{"compound": "diffusion of the interstitial H along the Σ3 (111)[1-10] symmetric tilt grain boundary in CsCl-type RuAl", "method": "RPBE", "remark": "not checked against measurements", "migration energy along [1-10] [eV]": 0.29, "migration energy along [11-2] [eV]": 0.29, "excess migration barrier over bulk for the easiest direction [eV]": 0.10, "migration barrier in the easiest direction minus the bulk's, plus the segregation energy [eV]": 0.05}
{"compound": "dissociation of adsorbed CHCHCC into adsorbed C2H2 and C2 on the Si-terminated CoSi2(111) surface", "method": "harmonic transition-state theory on r²SCAN+rVV10//rev-vdW-DF2", "remark": "the same calculation in rev-vdW-DF2 missed its lab check on barriers", "log₁₀ of the forward rate constant kf (s⁻¹) at 200 °C": 3.2, "log₁₀ of the forward rate constant kf (s⁻¹) at 300 °C": 5.0, "log₁₀ of the forward rate constant kf (s⁻¹) at 400 °C": 6.2, "300 °C reverse rate constant per site at unit coverages, log10(k/s⁻¹)": 4.8}